According to r2SCAN+rVV10 with HSE06 band edges, a δ-NbN (100)/orthorhombic PtO2 (110) stack (remark: this method failed a lab check: a barrier's change between two metals on one substrate) has a barrier height ΦBn of 1.00 eV and a barrier height ΦBp of 1.11 eV.
According to r2SCAN+rVV10 with HSE06 band edges, a C40 NbGe2 (0001)/rhombohedral B (10-11) stack (remark: this method failed a lab check: a barrier's change between two metals on one substrate) has a barrier height ΦBn of 1.69 eV and a barrier height ΦBp of 0.362 eV.
At the r2SCAN+rVV10 with HSE06 band edges level, a cubic TaC (100)/trigonal ZrSe2 (0001) stack (remark: this method failed a lab check: a barrier's change between two metals on one substrate) shows a barrier height ΦBn of 0.145 eV and a barrier height ΦBp of 0.700 eV.
At the r2SCAN+rVV10 with HSE06 band edges level, P4/mmm Sr2Nb5O9(001) on P212121 KAs(001) (remark: this method failed a lab check: a barrier's change between two metals on one substrate) shows a barrier height ΦBn of 0.821 eV and a barrier height ΦBp of 0.525 eV.
At the r2SCAN+rVV10 with HSE06 band edges level, a hexagonal Mg (0001)/tetragonal MgSiAs2 (110) stack (remark: this method failed a lab check: a barrier's change between two metals on one substrate) shows a barrier height ΦBn of 0.543 eV and a barrier height ΦBp of 1.21 eV.
According to r2SCAN+rVV10 with HSE06 band edges, a fcc Ag (110)/tetragonal AlGaAs2 (100) [zincblende (110)] stack, lattice match 4 (remark: this method failed a lab check: a barrier's change between two metals on one substrate) has a barrier height ΦBn of 1.08 eV and a barrier height ΦBp of 0.668 eV.
At the r2SCAN+rVV10 with HSE06 band edges level, a L10 MnPt (110)/orthorhombic BaB2Se6 (001) stack (remark: this method failed a lab check: a barrier's change between two metals on one substrate) shows a barrier height ΦBn of 1.96 eV and a barrier height ΦBp of 0.633 eV.
At the r2SCAN with HSE06 band edges level, Hf on GaP(001) (remark: this method failed a lab check: a barrier's change between two contacts on one III–V crystal; this method failed a lab check: a barrier's change between two nitrides or other such compounds on Si or Ge) shows a barrier height ΦBn of 1.17 eV and a barrier height ΦBp of 1.06 eV.
At the r2SCAN+rVV10 with HSE06 band edges level, a fcc Pd (111)/rhombohedral InSe (0001) stack (remark: this method failed a lab check: a barrier's change between two metals on one substrate) shows a barrier height ΦBn of 0.195 eV and a barrier height ΦBp of 0.929 eV.
At the r2SCAN+rVV10 with HSE06 band edges level, an orthorhombic IrGe (001)/zircon-type HfSiO4 (100) stack (remark: this method failed a lab check: a barrier's change between two metals on one substrate) shows a barrier height ΦBn of 2.66 eV and a barrier height ΦBp of 4.62 eV.
According to r2SCAN+rVV10 with HSE06 band edges, tetragonal zirconia-structured HfO2 (001) with a Pd (111) overlayer has a barrier height ΦBn of 2.44 eV.
At the r2SCAN+rVV10 with HSE06 band edges level, Pnma Ir2Si(100) on Pnnm In4Se3(100) (remark: this method failed a lab check: a barrier's change between two metals on one substrate) shows a barrier height ΦBn of -0.193 eV and a barrier height ΦBp of 0.816 eV.
At the r2SCAN with hybrid band edges level, amorphous Ga0.7Sc0.3O1.5 on GaN (remark: a learned potential made the glass; this method failed a lab check: barrier for electrons) shows a conduction band offset (Ga0.7Sc0.3O1.5 minus GaN) of 0.824 eV.
According to r2SCAN+rVV10 with HSE06 band edges, 1L-SnS in contact with TiN (100) (remark: this method failed a lab check: a barrier's change between two contacts, against spectra) has a barrier height ΦBn of 0.248 eV and a barrier height ΦBp of 1.89 eV.
At the r2SCAN+rVV10 with HSE06 band edges level, Fm-3m Ag(111) on Cmc21 Rb2S3(110) (remark: this method failed a lab check: a barrier's change between two metals on one substrate) shows a barrier height ΦBn of 1.15 eV and a barrier height ΦBp of 1.24 eV.
At the r2SCAN+rVV10 with HSE06 band edges level, a hexagonal Ni3N (0001)/monoclinic In6S7 (001) stack (remark: this method failed a lab check: a barrier's change between two metals on one substrate) shows a barrier height ΦBn of -0.0961 eV and a barrier height ΦBp of 0.801 eV.